DFT results

* MnOsSi₄ (space group P4/mmm, no. 123): r2SCAN (remark: without LO-TO splitting) highest zone-center phonon 568 cm⁻¹
* AuBiS2 (space group R-3m), -1.5% biaxial strain in the (0001) plane: PBEsol (remark: without LO-TO splitting) highest zone-center phonon 397 cm⁻¹
* ScHAt₂ (space group P6₃/mmc, no. 194), on the lattice of YHAt2: r²SCAN+D3(BJ) (remark: without LO-TO splitting) highest zone-center phonon 855 cm⁻¹
* FeNi2S4 (space group C2/m), on the lattice of FeNi2Se4: r2SCAN (remark: without LO-TO splitting) highest zone-center phonon 282 cm⁻¹
* purple plague (AuAl₂), -1.2% biaxial strain in the (001) plane: PBEsol (remark: without LO-TO splitting) highest zone-center phonon 276 cm⁻¹
* Zn2SSe (space group P-4m2): LDA (remark: without LO-TO splitting) highest zone-center phonon 325 cm⁻¹
* MgCdHg3S5 (space group R3m): HSE06 (remark: without LO-TO splitting) highest zone-center phonon 362 cm⁻¹
* Ga₅Al₃Sb₄As₄ (space group Amm2, no. 38), -3% uniaxial strain along [100]: PBEsol (remark: without LO-TO splitting) highest zone-center phonon 350 cm⁻¹